Calculations on an ordered monolayer of the phosphonic acid C10H6F17O3P (R-PO(OH)2 → RPO3* + H2, R = 1H,1H,2H,2H-perfluorodecyl) on bare (111)-oriented copper surface (packing density 2.6 molecules/nm², 1 per supercell) with r2SCAN+rVV10 on rev-vdW-DF2 geometries (remark: this kind of calculation missed its lab check; such changes were mostly too negative) yield a work function change upon coating of 0.85 eV.
With LAK on r2SCAN geometries, we obtain for an O atom (bonded to 2 In and 1 Ga; 3.82 Å from the defect) at interstitial H (charge -1; as a hydroxyl; nearest metals In at 2.6 Å, Ga at 2.6 Å, In at 2.6 Å, Ga at 2.9 Å and Ga at 3.3 Å) in non-crystalline In–Ga–Zn oxide with [In]:[Ga]:[Zn] = 1:2:1 (remark: such values missed their lab check; a learned potential made the glass; metals trap two of the electrons, and in HSE06 such forms are almost never as stable as charge +1; includes a lasting rearrangement of the glass) a ¹⁷O quadrupole coupling constant (C_Q) of 4.51 MHz.
With rev-vdW-DF2, we obtain for a (011) slab of hafnium monosilicide (#62) (outer planes as cut: Hf2/Si2/Si2/Hf2 at depths of 0.0/0.8/1.5/2.3 Å, axes: 6.9 × 3.8 × 5.2 Å) (remark: not checked against measurements) a surface formation energy of 2.36 J/m^2.
With r2SCAN+rVV10, we obtain for a Si atom (in H8NSi3; bonded to 3 H and N; Si-N 1.77 Å) of reacted trisilylamine (split into H8NSi3 (on O and Zn) and H (on Ga)) on bare a-InGaZnO4 surface (adsorbed at a surface density of 0.86 × 10¹⁴ per cm²) (remark: one small patch, and a learned potential made the glass; other products may be lower) a smallest bond length d(Si–H) of 1.48 Å, a maximum bond distance r_max(Si–H) of 1.49 Å and a height z (z = 0 at the top heavy atom of the adsorbate-free surface) of 0.9 Å.
Calculations on a Hf atom (bonded to 6 O at 2.01 to 2.16 Å; 3.4 Å into the amorphous HfO2 from the electrode's outer plane) in a stack of amorphous HfO2 sandwiched between W(110) electrodes with 6.2 additional O atoms/nm² with DFT (r2SCAN) (remark: one small model of the interface; the stack has a lower, rebuilt form) yield a ground-state Bader charge of Hf of 2.71 e and a number of extra electrons on the core-ionised atom in bands within approximately 1 eV of the Fermi level of 0.55.
Calculations on HCl on clean β-Ga2O3(010) (coverage 0.73 × 10¹⁴ cm⁻², molecular state) with rev-vdW-DF2//r2SCAN+rVV10 (remark: not checked against measurements; the surface is metastable, as it has a lower form; at best metastable, as a reacted form is lower in r2SCAN+rVV10) yield an E_ads (negative for stable adsorption) of -0.29 eV.
With LC-ωPBE-D3(BJ)/SMD//B3LYP-D4, we obtain for the aqueous cleavage of the Ga-O bond of Ga(OH)2(H2O)-OSn(OH)3 (a cluster model of an oxide of In, Ga, Zn or Sn, such as IGZO or ITO) by oxalic acid (with 3 extra explicit water molecules and 1 M etchant, route where the new group first attaches to the metal) (remark: this method missed its lab check; includes the metal's uptake of water; the metal may hold too few waters; forms with a further bridge, which can be much lower, were left out) a ΔGPC relative to isolated reactants (T = 25 °C) of -91.5 kJ mol⁻¹.
With r2SCAN+rVV10, we obtain for wurtzite-type GaN containing Ti at 12.5% of cation sites and charge-balancing cation vacancies at 4.17% of cation sites (no applied stress, one quasirandom Ga40Ti6N48 supercell, lowest-energy route found for polarity inversion of 48 f.u., path unconstrained) a transition-state volume per cation of 23.26 Å3, a c/a ratio in the transition-state geometry of 1.620 and a calculated E_gap (at the transition state) of 1.77 eV.
Calculations on an O atom (bonded to 4 In; 3.45 Å from the defect) at interstitial H (charge -1; as a hydroxyl; nearest metals In at 2.8 Å, In at 2.8 Å, In at 2.9 Å, In at 3.0 Å and In at 3.1 Å) in non-crystalline In–Ga–Zn oxide with [In]:[Ga]:[Zn] = 2:1:1 with HSE06 on r2SCAN geometries (remark: such values missed their lab check; a learned potential made the glass; it may ionize in a larger cell; metals trap two of the electrons, and in HSE06 such forms are almost never as stable as charge +1; includes a lasting rearrangement of the glass) yield a ¹⁷O quadrupole coupling constant (C_Q) of -2.12 MHz.
Calculations on the coherent twin boundary on (111) in Ag (Fm-3m) (under 2% compressive biaxial strain in the plane) with LDA on r2SCAN geometries (remark: not checked against measurements) yield a fault energy per unit area of 11.2 mJ/m².
Calculations on Pca2₁ ZrO2 with 6.25% Pb on cation sites, compensated by vacancies on 3.12% of O sites (mechanically free, single Zr30Pb2O62 SQS, monodomain, long axis as 1, polarization as 3, sign of P taken from the fluorite reference) with DFT (PBEsol) (remark: not checked against measurements) yield a second-order elastic constant C44 of 76 GPa, a second-order elastic constant C55 of 74 GPa and a second-order elastic constant C66 of 97 GPa.
Calculations on magnesium- and titanium-codoped wurtzite AlN, with 8.33% and 8.33% of cation sites occupied, respectively (biaxially strained (-3%) (0001) film, single Al40Mg4Ti4N48 SQS, coherent polarization reversal through the layered hexagonal phase) with DFT-LDA (remark: not checked against measurements) yield a polarisation switching barrier of 538.6 meV per formula unit, an energy offset of the reversed-polarization state from the starting state, without dopant migration of 5.6 meV per formula unit and a spontaneous polarization Ps (half the switched charge along c) of 146.3 μC/cm².
With ωB97M-V/C-PCM//B3LYP-D4 with no outer waters and a literature proton hydration energy, we obtain for the aqueous half-reaction [Ru(NO3)(H2O)5]²⁺ + e⁻ ⇌ [Ru(NO3)(H2O)5]⁺ (ligand, in any protonation state: nitrate) (remark: the same calculation in ωB97M-V/SMD missed its lab check) an E°_red (vs. SHE) of 1.46 V.
With HSE06 on r2SCAN+rVV10 geometries, we obtain for zb-Al0.67Sc0.33N:Lu with Lu on 8.33% of cation sites (zero pressure, one Al28Sc16Lu4N48 SQS) (remark: not checked against measurements) a highest occupied level relative to that of the wurtzite phase, aligned at the anions of -0.08 eV and an E_CBM − E_CBM(wurtzite), aligned at the anions of -0.73 eV.
With LAK + Boltzmann transport with a constant mean free path, we obtain for cubic ReO3 (Pm-3m) (r2SCAN structure) (remark: the same calculation in r2SCAN missed its lab check) a Hall carrier concentration nH at 295 K (from the magnitude of the mean RH) of 2.54 ×10²² cm⁻³ and a μH/λ at 295 K (mean free path λ in nm) of 1.91 cm²/Vs.
With HSE06 on r2SCAN+rVV10 geometries, we obtain for a 5-layer stack of WSe2 in AbA CaC BcB CbC BcB stacking (stacking listed bottom to top, anions in uppercase) (remark: not checked against measurements) a conduction band edge Ec at 0.53 of the Γ–K distance from the zone center, relative to the vacuum level on the upper side of -3.610 eV, a layer 1 contribution to the CBM (layers counted from the bottom) of 2 %, a layer 2 contribution to the CBM (layers counted from the bottom) of 12 %, a layer 3 contribution to the CBM (layers counted from the bottom) of 33 %, a layer 4 contribution to the CBM (layers counted from the bottom) of 37 % and a layer 5 contribution to the CBM (layers counted from the bottom) of 15 %.
With B2GP-PLYP-D3(BJ)//ωB97X-D3(BJ), we obtain for the gas-phase ion-pair formation e⁻ + Si(CH2tBu)(OMe)3 → Si(OMe)3⁻ + CH2tBu⁺ (rearranged) + e⁻ (remark: not checked against measurements) a minimum energy thermochemically required for the reaction at 0 K of 9.12 eV.
With r2SCAN-D4//ωB97X-D3(BJ), we obtain for the gas-phase dissociative ionization e⁻ + AlFI2 → AlFI + I⁺ + 2 e⁻ (remark: not checked against measurements) a minimum energy thermochemically required for the reaction at 0 K of 13.71 eV.
Calculations on the gas-phase reaction CH3C(O)OH + cyclo[CH2SiH2CH2SiH2] → CH3SiH2CH2SiH2OC(CH3)O (second reactant: a molecular model of a carbosilane ring of two Si; surface modeled: a low-k organosilicate) with ωB97M-V//ωB97X-D3(BJ) (remark: not checked against measurements) yield a reaction enthalpy ΔHr (298 K) of -175.3 kJ mol⁻¹, a reaction free energy ΔG at 100 °C and 1 bar of -118.9 kJ mol⁻¹, a reaction free energy ΔG at 200 °C and 1 bar of -103.0 kJ mol⁻¹, a reaction free energy ΔG at 300 °C and 1 bar of -87.2 kJ mol⁻¹ and a reaction free energy ΔG at 400 °C and 1 bar of -71.4 kJ mol⁻¹.
Calculations on an O atom (bonded to 1 In, 2 Ga and 1 Zn; 3.22 Å from the defect) at an O vacancy (charge 0; the missing O was bonded to 1 In, 1 Ga and 2 Zn; nearest metals Zn at 1.5 Å, Ga at 1.7 Å, In at 1.9 Å, Zn at 2.6 Å and Zn at 3.6 Å) in non-crystalline In–Ga–Zn oxide with [In]:[Ga]:[Zn] = 2:1:2 with DFT (r2SCAN) (remark: not checked against measurements; a learned potential made the glass; with the core hole its sign may differ) yield an initial-state O 1s core-level shift (CLS) from the mean O binding energy in the defect-free film of 0.10 eV and an initial-state chemical shift of the O 1s XPS binding energy from the same atom's defect-free value of -0.09 eV.
With harmonic transition-state theory on rev-vdW-DF2, we obtain for Zn(C2H5)2* + MoO2I2* → Zn(C2H5)2I* + MoO2I* on Mo(110) (remark: this method missed its lab check on barriers; only an estimate, as no saddle converged; a reactant or product has no intact minimum) a log10 of the forward rate coefficient in s⁻¹ per surface site at 200 °C, for unit coverages of the reactants of 1.2, a log10 of the forward rate coefficient in s⁻¹ per surface site at 300 °C, for unit coverages of the reactants of 3.1 and a log10 of the forward rate coefficient in s⁻¹ per surface site at 400 °C, for unit coverages of the reactants of 4.4.
With DFT (r2SCAN), we obtain for a freestanding (111) thin film (t = 1.15 nm) of aluminium (#225) (thickness: 5 atomic layers, adsorbate: Cl (ordered, top side only), coverage: 7.3 atoms/nm²) a density of states at the Fermi energy per conductor atom of 0.363 states/(eV atom).
Calculations on Ba-doped m-HfO2 (P21/c), 3.12 cat% Ba, with 1.56% compensating O vacancies (coherent with the (111) plane of the polar phase at +2% biaxial strain, in its own most stable orientation, one SQS supercell (Hf31BaO63)) with r2SCAN+rVV10 yield a crystallographic density of 10.358 g cm⁻³ and an effective polar-mode frequency of 333 cm⁻¹.
With RPBE on r2SCAN geometries, we obtain for a neutral Ta vacancy in Ta4N3 (I4/mmm) (an ordered alloy) (remark: not checked against measurements) a formation energy referenced to bulk Ta of 0.40 eV.
Calculations on gaseous MnCp(NH2)⁻ (quintet, anion of: amido(cyclopentadienyl)manganese) with r2SCAN-D4//ωB97X-D3(BJ) yield a quintet → septet electronic energy change ΔEel of 0.23 eV.
Calculations on H loss from SiH3Cl⁺ to give SiH2Cl⁺ in the gas phase with ωB97M-V//ωB97X-D3(BJ) (remark: not checked against measurements) yield an energy change on dissociation at 0 K of 0.46 eV.
With r2SCAN + T-matrix and Boltzmann transport, we obtain for the point defect La_C in diamond (carbon) (charge -1, defect conc. 1E20 cm-3, w/o free-carrier scattering) (remark: this method missed its lab check on dopants that give free carriers) a relative lowering of the 300 K lattice thermal conductivity of 84 % and an increase in thermal resistivity at 300 K of 2.3 m K/kW.
Calculations on interstitial hydrogen near the interface between amorphous Hf0.5Zr0.5O2 and the underlying amorphous SiO2 (within amorphous SiO2, 1.3 Å off interface 1, attached to 1 O in charge state q = +1, to 1 Si in charge state q = -1) with DFT (r2SCAN) (remark: one site in one model; a metastable level in HSE06; the H stays a proton, with its electrons on the stack's own atoms; its depth differs with its charge; the same calculation in HSE06 missed its lab check) yield a thermodynamic charge-state transition energy (0/-1) measured from the valence band top of amorphous Hf0.5Zr0.5O2 of 1.56 eV.
With rev-vdW-DF2//r2SCAN+rVV10, we obtain for the reaction AsH* → As* + H* (decomposition of an adsorbed fragment; the group's H moves to a surface Si atom that is two bonds from its site) bridging the two atoms of one dimer (Si and Si) on clean Si(001)-(2×1) apart from the reaction site (slab model with a 2.36 nm² lateral cell) (remark: r2SCAN+rVV10 missed its lab check on barriers; a spin crossing wasn't calculated; its electronic state is in doubt; the path was followed in a higher electronic state) a reverse activation energy of 0.76 eV.
Calculations on zb-Al0.83Sc0.17N:Ga with Ga on 33.3% of cation sites (zero pressure, one Al24Ga16Sc8N48 SQS) with DFT (r2SCAN) yield a cell length a of 4.496 Å.
With CCSD(T)//ωB97X-D3(BJ), we obtain for gaseous TiO(OH) (name: hydroxooxotitanium) (remark: not checked against measurements) a vertical ionization energy of 7.46 eV, an AIE of 6.92 eV and an EA_v of 1.05 eV.
Calculations on the reaction NI2(g) + e⁻ → NI⁺(g) + I⁻(g) + e⁻ with r2SCAN-D4//ωB97X-D3(BJ) (remark: not checked against measurements) yield a minimum energy thermochemically required for the reaction at 0 K of 8.17 eV.